r2SCAN+rVV10 on r2SCAN geometries predicts that the recoil ejection of HfCl from the surface of amorphous HfO2 with 6.7 OH per nm², then modified (OH replaced by Cl: 1.7 per nm²) (kick along the outward normal to the group HfCl as a whole with ligands that it shared with its neighbours, which has 6 Hf-O and 1 Cl-Hf bonds to the surface and whose Hf lies 3.57 Å below the highest atom, 1.19 nm² cell at 0 K) (remark: not checked against measurements; a learned potential made the glass) has an energy required to fully detach neutral HfCl without re-optimisation of either fragment of 22.45 eV. PBEsol on r2SCAN geometries gives the recoil ejection of SiCl from the surface of Cl-Si(100)(2×1) with one Si-Cl bond on each dimer atom (kick 25° from the outward normal at a random open azimuth to the whole SiCl group, which has 3 Si-Si bonds to the surface and whose Si lies 1.94 Å below the highest atom, 1.18 nm² cell at 0 K) (remark: the same calculation in r2SCAN missed its lab check on differences between elements' cohesive energies) an energy required to fully detach neutral SiCl without re-optimisation of either fragment of 6.16 eV.